BaSn2Te3 (010) in P-1, film thickness 7.0 Å
functional: PBEsol
mean nearest-neighbour distance: 2.893 Å
slab thickness between the outermost nuclei: 5.073 Å
shortest interatomic distance: 2.736 Å

Rb2Se2O7 in C2/c, Cl substituting for O (site 1 of 4), 1 in 28
functional: HSE06
calculated max. energy gap near EF: 2.404 eV
calculated highest occupied to lowest unoccupied eigenvalue gap: 2.404 eV
net μ_spin per cell: 1 μB
max. atomic spin moment ms: 0.229 μB

Al6C3N2 in R-3m, Pt at the Al position (PtAl) (next to 1 C and 3 N), substitution level 1/24
functional: PET-OMat-S (machine-learned potential)
substitutional energy: 5.19 eV

Hf2Co6B, (111)-oriented slab, approximately 9 Å thick, indexed in the ordered unit cell, with Ir on the outermost Co sites
functional: HSE06
density of states within about 0.2 eV of the Fermi energy: 0.382 states/eV per atom
degree of spin polarisation around EF: -19.43 %
max. atomic spin moment ms: 1.484 μB

Hf3PtS4Te4 in P2/m, two-dimensional crystal, 1 monolayer
functional: r2SCAN+D3(BJ)
mean nearest-neighbour distance: 2.627 Å
distance between the outermost atomic planes: 3.653 Å
cell length a: 3.761 Å
b: 12.83 Å

BaSiF6 (110) in Fm-3m, film thickness 15.1 Å
functional: r2SCAN+D4
surface formation energy: 0.56 J/m^2

Ca3Cu4Si2 (010) in C2/m, film thickness 6.0 Å
functional: PBEsol
surface formation energy: 1.23 J/m^2

NaBi2 in Fd-3m, K at the Na position (KNa), doped with 12.5% potassium
functional: PBEsol
remark: doubtful
density of states within about 0.4 eV of the Fermi energy: 0.296 states/eV per atom

MnFe2CoPt2 (110) in P4mm, film thickness 3.7 Å
functional: LDA
density of states within about 0.2 eV of the Fermi energy: 1.228 states/eV per atom
degree of spin polarisation around EF: -42.14 %
max. atomic spin moment ms: 3.638 μB

SiGe (010) in Cm, 3.9 Å thick hydrogen-passivated film
functional: HSE06@PBE
ionisation energy: 5.39 eV

Zr5Pb3O in P63/mcm, N at the O position (NO), substitution level 1/4
functional: SevenNet-l3i5 (machine-learned potential)
substitutional energy: 1.51 eV

V2NbTa2C5 in I4/mmm
functional: PET-OMat-S (machine-learned potential)
Hill-averaged shear modulus GH: 176.1 GPa
polycrystalline Young's modulus (Hill): 440.2 GPa
elastic constant C11: 530.8 GPa
elastic constant C12: 221.0 GPa
elastic constant C13: 139.7 GPa
elastic constant C33: 583.3 GPa

TiSnSe4 in P2/c
functional: HSE06+D3
volume per atom: 24.8 Å³/atom

MgLa5Sc2 in I4mm, neutral Sc-on-Mg antisite (ScMg), 32-atom supercell
functional: r2SCAN
density of states within about 0.4 eV of the Fermi energy: 1.231 states/eV per atom

CrAlF6 (11-20) in R-3, film thickness 12.4 Å
functional: r2SCAN
max. atomic spin moment ms: 2.549 μB

Sc4SiAsS2 in P2/m, Al at the Si position (AlSi), substitution level 1/4
functional: PBEsol
substitutional energy: 1.61 eV